Crystal	Space group	Case	Method	Remark	Result
Mg4AuAl	#97	-	PBEsol	-	volume 20.1 Å³/atom
IrRh2Ga3	P4/mmm	-	BLYP	-	energy of formation -0.41 eV/atom
KGaO2	#194	-	HSE06	-	calculated smallest direct gap 5.190 eV
InAl4SbAs4	#44	+1.5% (001) biaxial strain, out-of-plane dimension fixed	PBEsol	doubtful	static permittivity 13.6
TiNiIn	#189	-	r2SCAN	-	volume 15.8 Å³/atom
Mg2Si2P3Bi	#5	-	DD-r²SCANH	-	calculated smallest direct gap 1.583 eV
YSn2N3	#139	-	r2SCAN	without LO-TO splitting	top optical phonon 416 cm-1
HfTi2Cu3	#164	using the HfTi2Zn3 cell parameters	LDA	-	calculated band gap 0.00 eV
SiSe2	Ibam	at 6 GPa	r²SCAN+D3(BJ)	-	lowest optical phonon at the zone centre (negative if imaginary) 93.24 cm⁻¹
Mo2RhIr	Pmmm	-	PBEsol	-	lowest optical phonon at the zone centre (negative if imaginary) 129.4 cm⁻¹; electron-phonon coupling constant λ 0.349; electrons' mean free path at 300 K 12.73 nm
TaWN2	#36	-	WC	-	density of states within about 0.2 eV of the Fermi level 0.406 states/eV per atom
HfZrTa2V4Ge4	#107	-	r2SCAN	-	energy of formation -0.58 eV/atom
AgGeNO	#59	-	HSE06	doubtful: it relaxed to a cell whose proportions differ from the given one's by over 8%	volume 11.5 Å³/atom
PtTa2S4Se2	C2/m	-	rVV10	-	lowest optical phonon at the zone centre (negative if imaginary) 53.94 cm⁻¹
CsRbPb2Br6	#31	-	MACE-MPA-0 (machine-learned potential)	-	transverse speed of sound in a polycrystal 1.058 km/s; elastic Debye temperature 103.3 K
GaAl2As2Sb	P3m1	-	LDA	-	energy of formation -0.32 eV/atom
TiRhP	F-43m	-	r2SCAN	without LO-TO splitting	top optical phonon 285 cm-1
SrAgI6	P-1	-	SOGGA	-	volume 41.8 Å³/atom
KLi5F6	C2/m	-	r2SCAN	-	volume 10.1 Å³/atom
Hf3CN2	#71	using the Ti3CN2 cell parameters	SCAN	-	density of states within about 0.2 eV of the Fermi level 0.206 states/eV per atom
TiHfNi	#69	using the TiTaNi cell parameters	AM05	-	calculated band gap 0.00 eV
YBiO2I2	#99	-	HSE06+D3(BJ)	-	energy of formation -2.16 eV/atom
YLuPSbO8	I-4m2	-	PBEsol	-	energy of formation -2.66 eV/atom
Ag2ZnPbSe4	#82	-	SevenNet-0 (machine-learned potential)	-	lowest optical phonon at the zone centre (negative if imaginary) 28.11 cm⁻¹